DFT results

The (1 0 1) surface of Y8InSe4 [I4/m, tetragonal] (7.5 Å film) was studied in HISS, where its density of states within about 0.2 eV of the Fermi level equals 0.512 states/eV per atom.

Within r2SCAN, a (110)-oriented slab of RhPt2Al3 (about 8 Å thick) is found to have a density of states within about 0.2 eV of the Fermi level of 0.347 states/eV per atom.

A (010)-oriented slab of Co2Pt2NiAl (about 7 Å thick (on the ordered crystal's own axes)) was studied in PBEsol, where its density of states within about 0.2 eV of the Fermi level equals 1.161 states/eV per atom, its spin polarisation near the Fermi level equals -57.51 % and its largest spin moment on one atom equals 1.754 μB.

A (111)-oriented slab of Mg3Ga (about 12 Å thick, with Y for the outermost Ga) was studied in r2SCAN, where its density of states within about 0.2 eV of the Fermi level equals 0.629 states/eV per atom.

Within r2SCAN, the (10-10) surface of MgY3N [R-3c, rhombohedral] (7.9 Å film) is found to have a density of states within about 0.2 eV of the Fermi level of 0.824 states/eV per atom.

Within HSE06, the (11-20) surface of VHfNbC3 [P3m1, trigonal] (4.7 Å film) is found to have a density of states within about 0.2 eV of the Fermi level of 0.246 states/eV per atom.

Within HISS, W4Pt5Cu [P4/mmm, tetragonal] is found to have a density of states within about 0.2 eV of the Fermi level of 0.463 states/eV per atom.

Within r2SCAN, the (1 0 0) surface of BaFeP [P4/nmm, tetragonal] (9.5 Å film) is found to have a density of states within about 0.2 eV of the Fermi level of 0.934 states/eV per atom.

The (0001) surface of CrRh3 [P63/mmc, hexagonal] (4.2 Å film) was studied in mBEEF (remark: doubtful), where its density of states within about 0.2 eV of the Fermi level equals 1.205 states/eV per atom, its spin polarisation near the Fermi level equals 40.42 % and its largest spin moment on one atom equals 3.430 μB.

The (1 0 0) surface of CsCuF3 [P4/mbm, tetragonal] (9.7 Å film) was studied in EV93, where its density of states within about 0.2 eV of the Fermi level equals 0.180 states/eV per atom, its spin polarisation near the Fermi level equals -0.44 % and its largest spin moment on one atom equals 0.698 μB.

A (0001) film of YbAl2Ge2 (about 14 Å thick) was studied in rMS-RPBEl (remark: doubtful), where its density of states within about 0.2 eV of the Fermi level equals 0.096 states/eV per atom.

Within PBEsol, the (1 1 0) surface of ScZrZn2 [P4/mmm, tetragonal] (6.9 Å film) is found to have a density of states within about 0.2 eV of the Fermi level of 1.145 states/eV per atom.